We ran LAK on InBSb<sub>2</sub> [P3m1] and found that its theoretical band gap E<sub>g</sub> is 0.0 eV.